ωB97M-V//ωB97X-D3(BJ) run on gaseous V(tBu)Cl3⁺, rearranged, cation of: (tert-butyl)trichlorovanadium finished: 2S+1 (ground state) = 3
HSE06-D3(BJ)//r2SCAN+rVV10 run on dimerized silicon (100)-(2×1) with one Si–H bond per dimer atom, reaction Si-H* + SiH2(NMe2)2 → Si-SiH2(NMe2)* + HNMe2 (ligand exchange on a hydrogen-ended surface), 1.18 nm² cell (remark: not checked against measurements; a higher saddle may lie on the way; includes a rearrangement after desorption) finished: maximum rise in energy from any state to a later one on the full reaction and desorption profile = 0.90 eV
HSE06-D3(BJ)//r2SCAN+rVV10 run on Si0.5Ge0.5(100)-(2×1), with one Cl on each dimer atom, etch step (*Ge)2GeCl2 → the surface without it + GeCl2(g) (GeCl2 leaving; once the site has reacted with 1 HCl), at the Ge that starts bonded to Cl at 2.17, Cl at 2.18, Ge at 2.45 and Ge at 2.46 Å, whose 2.45 Å bond breaks, whose 2.46 Å bond breaks, 1.22 nm² cell (remark: not checked against measurements; includes the strain of a crowded layer; one random arrangement of the alloy) finished: reaction energy with the products still on the surface, before desorption = 1.46 eV
r2SCAN+rVV10 run on 4H-SiC(000-1), with one H on each top C atom, after replacing 3.1 H per nm² by Cl, reaction H(surface) + HCl(g) → Cl(surface) + H2(g), 0.98 nm² cell (remark: this method missed its lab check on metals; on the hexagonally stacked one of this polytype's two terraces) finished: cumulative average reaction energy up to this coverage, starting from zero = 0.71 eV, ΔEr averaged over the coverage interval starting at 1.0 nm⁻² and ending at this coverage = 0.73 eV
RPBE ΔSCF on r2SCAN+rVV10 geometries run on pristine Cu(111), N atom (bonded to 2 C and Sb) of intact adsorbed Sb(NMe2)3, coverage 1.14 per nm² (remark: its lab check passed, but had no case like this) finished: binding energy of the N 1s photoemission line (zero at the Fermi level, calibrated using one measured line) = 397.57 eV
r2SCAN+rVV10 run on a-SiO2 with 4.1 OH/nm², etch step (*O)2Si(OH)2 + HF(g) + NH3(g) → (*O)2SiF(OH) + H2O(g) + NH3(g) (HF replacing OH, with NH3 as the proton's relay), at a site where one Si atom starts bonded to O at 1.60, O at 1.63, O at 1.64, O at 1.64 Å, 1.45 nm² cell (remark: not checked against measurements; a proton is already shared or passed in the adsorbed state; one patch of a glass that a learned potential made; one site of one small amorphous model; the surface is metastable, as it has a lower form) finished: coadsorption energy of the two molecules before reaction (negative = bound) = -1.83 eV
r²SCAN run on amorphous In2O3, O atom (bonded to 4 In; 2.79 Å from the defect) at interstitial H (charge -1; as H on metal; nearest metals In at 2.0 Å, In at 2.1 Å, In at 2.4 Å, In at 2.8 Å and In at 3.3 Å) (remark: such values missed their lab check; a learned potential made the glass; usually not the lowest form at this charge) finished: ¹⁷O quadrupole coupling constant (C_Q) = 1.47 MHz, η (EFG) = 0.45
HSE run on O vacancy with added 2 H near the interface of amorphous SiO2 on amorphous InGaZnO4 (model 2), 1.2 Å into the amorphous InGaZnO4 from interface 1 (remark: one site in one model; the defect moves or rebonds away from this site; an unsure charge correction; a lower structure may be missing; the passivant doesn't stay bonded at the defect; not checked against measurements) finished: passivation reaction energy referenced to H2 molecules, with the Fermi level at mid-gap of amorphous InGaZnO4 (negative = exothermic) = -2.95 eV
PW6B95-D3(BJ)//ωB97X-D3(BJ) run on association complex formed by Ta(CH3)2F3 and Al(CH3)3 in the gas phase before they exchange ligands to yield Ta(CH3)3F2 and Al(CH3)2F, singlet (remark: not checked against measurements) finished: H_rel (298 K, separated reactants as zero) = -53.6 kJ/mol
HSE run on θ-Al2O3 (C2/m), N on O's site next to a vacancy of Al, charge -1, spin 1/2, on the Al site with 4 O at a mean 1.77 Å and the O site with 3 Al at a mean 1.79 Å, about C1 symmetry, nucleus: O with 4 Al at 1.90 to 1.95 Å, 2.59 Å from the atom with the most spin (remark: this charge is never the stable one) finished: Np↑ − Np↓ in the atom's PAW sphere = 0.014 electrons
r²SCAN run on amorphous phase of In-Ga-Zn-O with 3:2:1 cation stoichiometry, O atom (bonded to 3 In and 1 Ga; to 2 In and 1 Zn without the defect; 3.96 Å from the defect) at an O vacancy (charge +2; the missing O was bonded to 1 In and 2 Ga; nearest metals In at 1.9 Å, Ga at 2.2 Å, Ga at 2.7 Å, Ga at 3.4 Å and Ga at 3.5 Å) (remark: such values missed their lab check; a learned potential made the glass; includes a lasting rearrangement of the glass; the sign means little, as η is near 1) finished: ¹⁷O quadrupole coupling constant (C_Q) = 2.13 MHz, η (EFG) = 0.94
ωB97X-D3(BJ) run on gas-phase ligand exchange ScCl3 + Si(CH3)3(N(CH3)2) → Sc(N(CH3)2)Cl2 + SiCl(CH3)3 finished: activation entropy at 298 K and 1 bar relative to the separated reactants on the singlet surface = -204.6 J/(mol K), zero-point energy of the singlet transition state relative to the separated reactants = 7.4 kJ/mol
r²SCAN run on monoclinic ZrO2 (P21/c), Cu on Zr's site, net spin 1 μB at charge 0 and 0 μB at charge -1 (remark: the spin is unsure; the host also self-traps holes; such energies were too low in their lab check) finished: vertical hole photoionization energy of the defect in charge state 0 = 1.66 eV
GGA-PBEsol run on polar orthorhombic ZrO2 (space group Pca2_1) with 6.25% of the cations replaced by La and 3.12% of the anions replaced by Cl, stress-free, one quasi-random Zr30La2O62Cl2 cell, uniform polarization reversal through the tetragonal structure (remark: not checked against measurements) finished: switching barrier Eb = 66.7 meV per formula unit, energy difference between the reversed and initial states at fixed dopant positions = 27.5 meV per formula unit, switched charge density along c divided by two (Ps) = 51.2 μC cm⁻²
transition-state theory on HSE06-D3(BJ)//r2SCAN+rVV10 run on bare InAs(110), reaction NH3 → NH2* + H* (dissociative adsorption), 1.57 nm² cell (remark: r2SCAN+rVV10 missed its lab check on barriers) finished: log10 of the reaction rate per free site in s⁻¹ from the gas at 1 Torr and 300 °C = -5.6, log10 of the reaction rate per free site in s⁻¹ from the gas at 1 Torr and 400 °C = -4.3, log10 of the surface reaction rate constant in s⁻¹, starting from the adsorbed state, at 100 °C = -14.1, log10 of the surface reaction rate constant in s⁻¹, starting from the adsorbed state, at 200 °C = -8.4, log10 of the surface reaction rate constant in s⁻¹, starting from the adsorbed state, at 300 °C = -4.6, log10 of the surface reaction rate constant in s⁻¹, starting from the adsorbed state, at 400 °C = -1.9
RPBE//rev-vdW-DF2 run on detachment of the C(CH2)CHCHCHCH ring from Ir(cyclo[C(CH2)CHCHCHCH])* on Ir(100), with both the ring and Ir remaining adsorbed (remark: this method puts whole depositions too far uphill; an adsorbate's ring lies on the surface, and has nearly left its metal) finished: surface reaction energy ΔE, each adsorbate in its own cell = 0.00 eV
HSE06 + transition-state theory with a kT/h prefactor run on trivalent Ge center back-bonded to two Ge atoms and one O atom near the Ge(001)/Al2O3 interface, 0.9 Å into the Ge from interface 1, the upper (001) face of Ge against Al2O3, total charge 0, reaction: Ge-H → bare Ge + H in a nearby bond (remark: one path at one site in one model; the bonds that change differ from those named; not checked against measurements) finished: order of magnitude, log10(k/s⁻¹), of the forward rate with zero-point vibrational energy correction at 125 °C = -12.7, order of magnitude, log10(k/s⁻¹), of the forward rate with zero-point vibrational energy correction at 400 °C = -2.0, log10 kr (s⁻¹, ZPE-corrected, T = 125 °C) = -5.7, log10 kr (s⁻¹, ZPE-corrected, T = 400 °C) = 2.1
binary-encounter-Bethe (BEB) theory on G0W0 levels//ωB97X-D3(BJ) run on gaseous CrO2F2, name: difluorodioxochromium (remark: not checked against measurements) finished: total electron-impact ionization cross section at 200 eV = 7.54 Å², total electron-impact ionization cross section at 500 eV = 5.02 Å², total electron-impact ionization cross section at 1000 eV = 3.21 Å²
r²SCAN run on V_O with NH added, near the amorphous Al2O3/amorphous InGaZnO4 interface, 6.4 Å into the amorphous InGaZnO4 from interface 1 (remark: one site in one model; a metastable level in HSE06; the glass itself may hold the carrier; the passivant doesn't stay bonded at the defect; the defect moves or rebonds away from this site; includes a wider rearrangement of the stack; an unsure charge correction; its depth differs with its charge; the same calculation in HSE06 missed its lab check) finished: ε(+6/+5) − E_VBM, a-InGaZnO4 = 0.14 eV
RPBE at r2SCAN's lattice run on hafnium(IV) oxide (Pca21, No. 29), H_i–Zr_Hf, charge +1, C1 symmetry, local vibrational mode: the highest of 3, mainly a stretch of O-H finished: ν_harm = 3474 1/cm
PBEsol on r2SCAN geometries run on platinum dialuminide (Fm-3m, No. 225), vacancy-assisted In migration, on Al's site, paired with a vacancy of Al (remark: not checked against measurements) finished: solute–vacancy binding enthalpy at 0 K (positive when the pair is bound) = 0.18 eV
rev-vdW-DF2 run on AlN(10-10) with NH2 and H coadsorbed one per site on all first-layer Al and N atoms respectively, band of the scissor of NH2 bonded to Al (the higher in wavenumber of 2 such; 2 modes per cell) at the reacting site after the step N-H* + N-Hf(NH2)3* → (N)2Hf(NH2)2* + NH3 (earlier: HfCl4 binds at N-H and loses Cl as HCl, then NH3 replaces the grafted group's Cl with NH2, releasing HCl (three times)), 0.9 nm² cell (remark: not checked against measurements; the product may have lower forms) finished: out-of-plane IR intensity per cell = 17 km/mol
rev-vdW-DF2 run on pristine Ag(111), ordered monolayer of the thiol C11H24OS (R-SH → RS* + ½ H2, R = 11-hydroxyundecyl), 5.56 molecules per nm², 2 per cell (remark: not checked against measurements; without the metal adatoms that real thiolates bind) finished: reaction energy per molecule relative to the uncoated surface and gas-phase molecules (negative = favorable) = -1.65 eV, ΔE_rxn per unit area (vs uncoated surface + gas, negative if exothermic) = -9.2 eV/nm²
rev-vdW-DF2 run on the reaction HCOOH* → CHOH* + O* on Ru(0001) precovered with 2.0 CH2CHCHCH2 per nm², 1.02 nm² cell (remark: this method missed its lab check on clean surfaces' barriers) finished: activation energy from the adsorbed reactant = 0.77 eV, change in apparent activation energy relative to the clean surface, both measured from the gas phase = 0.19 eV